Calculations on the (100) surface of Cd2SnSiP4 [I-4] (11.5 Å film) with DFT (LDA) yield an E_vac − E_CBM of 4.35 eV.

With DFT-PBEsol, we obtain for the antifluorite dilithium oxide(311) surface (5.5 Å slab) an E_vac − E_CBM of 1.39 eV.

With HSE12s, we obtain for a nanosheet of 4H-cadmium dibromide (number of layers: 1) an E_vac − E_CBM of 3.56 eV.

Calculations on the (010) surface of Ga2AlP3 [Cc] (17.3 Å film) with DFT-HSE06 yield an E_vac − E_CBM of 4.11 eV.

Calculations on a sheet of In3GaSe4 [Cm] (1 layer) with r2SCAN+D3(BJ) (remark: doubtful) yield an E_vac − E_CBM of 4.13 eV.

With DFT-r2SCAN, we obtain for the HgZn2S2Se(11-20) surface [P3m1] (6.0 Å slab) an E_vac − E_CBM of 4.05 eV.

With DFT-HSE06, we obtain for a (110)-oriented slab of ScCuSe2 (about 11 Å thick, orientation given in the ordered crystal's axes, with sulfur in place of the outermost selenium) an E_vac − E_CBM of 3.84 eV.

Calculations on the RbK2P(110) surface [Fm-3m] (11.2 Å slab) with r2SCAN+SOC yield an E_vac − E_CBM of 1.85 eV.

With DFT-r2SCAN, we obtain for the (100) surface of Sr2Ca2SbBiO [I4mm] (4.8 Å film) an E_vac − E_CBM of 2.32 eV.

With rVV10, we obtain for a sheet of Ga4Se3S [C2/m] (2 layers) an E_vac − E_CBM of 4.55 eV.

With DFT-HSE06, we obtain for the cubic barium difluoride(110) surface [Fm-3m] (4.3 Å slab) an E_vac − E_CBM of 0.74 eV.

Calculations on the (100) surface of TiSiO4 (titanium orthosilicate) [P-421m] (8.7 Å slab) with HSE12 yield an E_vac − E_CBM of 4.76 eV.